DFT results

Sr2AlTaO6 (strontium aluminum tantalum oxide) (space group C2/m), Pb on the Al site, 1/4 substitution
functional: DFT (PBEsol)
a: 9.729 angstrom
unit-cell parameter b: 5.593 angstrom
unit cell dimension c: 5.633 angstrom
average distance from the dopant site to its 6 nearest neighbors: 2.183 angstrom
per-atom volume change ΔV/V_0: 5.718 %

Na2CuO2 (space group Immm)
functional: DFT (PBE)
a: 3.001 angstrom
unit-cell parameter b: 4.549 angstrom
unit cell dimension c: 9.927 angstrom
density ρ: 3.469 g cm⁻³
average nearest-neighbor distance ⟨d_NN⟩: 2.132 angstrom
minimum nearest-neighbour distance: 1.994 angstrom